Simulation summary

When the reaction SiH2(g) → SiH2* (addition to dangling bonds; one Si atom bonds to the bare site) at a bare C atom on otherwise H-covered diamond(110) (a neighbouring C bears H, 1.07 nm² cell) is calculated with rev-vdW-DF2//r²SCAN+rVV10 (remark: not checked against measurements; a structure isn't fully relaxed), the product energy referenced to the separated reactants is -2.23 eV.
We ran LAK on r²SCAN geometries on an O atom (bonded to 2 In and 2 Zn; 2.73 Å from the defect) at an O vacancy holding two H (charge 0; as two H on metals; the missing O was bonded to 1 In and 3 Zn; nearest metals Zn at 1.8 Å, In at 1.9 Å, Zn at 2.0 Å, Zn at 3.2 Å and Zn at 3.2 Å) in amorphous InGaZnO4 with a low mass density of 4.75 g cm⁻³ (remark: such values missed their lab check; a learned potential made the glass; includes a lasting rearrangement of the glass) and found that its electric quadrupole coupling constant C_Q of the O-17 nucleus is -1.96 MHz.